Simulation summary

A neutral H interstitial defect in Cd3 Pb4 Se1 Te6 in P-1, #2 (28-atom cell, from the pure elements) was studied in HSE06 (remark: doubtful: it includes the strain energy of another functional's geometry), where its energy of formation equals 1.35 eV.
A neutral Si-site vacancy in Hf1 O8 Si1 Sn2 in I-4m2, #119 (48-atom cell, from the pure elements) was studied in vdW-DF-cx (remark: doubtful: it includes the strain energy of another functional's geometry), where its energy of formation equals 13.57 eV.